[PBEsol] ZrSc7Bi4 (I-42m), on the lattice of ZrSc7Sb4: lowest optical phonon at the zone centre (negative if imaginary) = 59.00 cm⁻¹
[r²SCAN+D3(BJ)] AlNaO8Se2 (C2/m): mean electronic relative permittivity = 2.736, long-wavelength refractive index (mean over directions) = 1.654
[r²SCAN+D3(BJ)] TiSnPtS6 (P3m1), +5.4% shear strain between [1-100] and [11-20]: lowest optical phonon at the zone centre (negative if imaginary) = 22.37 cm⁻¹
[PBEsol] GeSi9 (Imm2): bulk modulus = 91 GPa
[r²SCAN+SOC] AuPtRhY (Pmmm): energy of formation = -0.81 eV/atom
[LDA] YIr4In (F-43m): density of states within about 0.2 eV of the Fermi level = 1.018 states/eV per atom
[HSE06] Ag2GaS4Sc (I-4), on the lattice of Ag2GaAlS4: theoretical smallest direct gap = 3.171 eV
[vdW-DF3-opt1] Cd3STe4Zn2 (Cm): theoretical smallest direct gap = 0.560 eV
[LDA] AsIrTe (Pmn2_1): energy of formation = -0.28 eV/atom
[WC] F6MoNi (R-3): largest spin moment on one atom = 1.546 μB
[LDA] Ni2Si2Zr (I4/mmm), +2.4% biaxial strain in the (001) plane (remark: without LO-TO splitting): top optical phonon = 500 cm-1
[PBEsol] Al4As4InP (R3m) (remark: doubtful): mean electronic relative permittivity = 10.02, mean lattice thermal conductivity at 300 K = 18.25 W/(m K), lattice thermal conductivity across the c axis at 300 K = 23.36 W/(m K), lattice thermal conductivity along the c axis at 300 K = 8.042 W/(m K), mean lattice thermal conductivity at 300 K with a single isotope of each element = 18.26 W/(m K), long-wavelength refractive index (mean over directions) = 3.165